Calculated properties

Formula, Space group, Method, Result
Ba5W4O15, P63/mmc, r2SCAN+rVV10, shear modulus 60 GPa; Young's modulus 156 GPa
Sc2B2Bi, P-6m2, r2SCAN, density 6.83 g/cm³; energy above competing phases 189 meV/atom; cohesive energy 5.24 eV/atom; states at Fermi level 0.35 per eV per atom
RbK2VO4(001), Pnma, r2SCAN, surface energy 0.4 J/m2
Zr5Al3C, P63/mcm, r2SCAN, bulk modulus 108 GPa